Calculated properties

rMS-RPBEl gives PdAl2Se4 [I-42m] an enthalpy of formation of -0.50 eV/atom.

DFT-HSE06 gives ordered In0.4Al0.6P [I-4m2, tetragonal] (under 1 GPa) an a-axis lattice constant of 3.971 Å, a unit-cell parameter c of 28.10 Å, a mass per unit volume of 3.488 g cm⁻³, an average nearest-neighbor distance of 2.404 Å and an average P-site bond length (4 nearest neighbors) of 2.434 Å.

GW (G0W0@r2SCAN) predicts that tetradymite-type Bi2Te2Se (under uniaxial strain of +1.5% in the [1-100] direction) has a computed band gap of 0.59 eV. When unstrained Bi2Te2Se (R-3m) is measured, the band gap is 0.29 eV (maximum of Bi2Te3-Bi2Se3 alloy series, near this composition).

DFT-PBEsol gives GaInOSe2 [Cc, monoclinic] a Debye temperature Θ_D from the average sound velocity of 176.8 K.

DFT-HSE06 gives BaZnAg2Ga [I4mm] a computed band gap of 0.00 eV.

HSE12s predicts that Pd3O4 [Cmmm] has a computed band gap of 0.00 eV.

RS-DDH predicts that Zn4MgS3Te2 [Imm2, orthorhombic] (under uniaxial strain of +1% in the [100] direction) has a computed band gap of 2.18 eV.

MS1 predicts that NiRu2Mo [P-6m2, hexagonal] (under 6 GPa) has an average volume per atom of 13.1 A^3/atom.

DFT-r2SCAN predicts that MoHgO4 [C2/c, monoclinic] has an ω_max(Γ) of the simulation cell of 931.7 1/cm.

DFT-r2SCAN gives Mg2Ge4S3Se3 [Cm, monoclinic] an average volume per atom of 21.3 A^3/atom.

PET-OMAD-S (machine-learned potential) predicts that YScAlN3 [P3m1] (-0.8% uniaxial strain along [1-100]) has a strain energy per atom of 0.665 meV per atom and a uniaxial stress (+ tensile, − compressive) of -2.394 GPa.

DFT-r2SCAN gives Pb3SnSTeSe2 [Pmm2, orthorhombic] (under uniaxial strain of +1% in the [100] direction) an a-axis lattice constant of 4.406 Å, a b lattice parameter of 8.669 Å, a unit-cell parameter c of 6.315 Å, a mass per unit volume of 7.284 g cm⁻³, an average nearest-neighbor distance of 2.935 Å and a shortest Se–neighbor distance in the first coordination shell of 3.012 Å.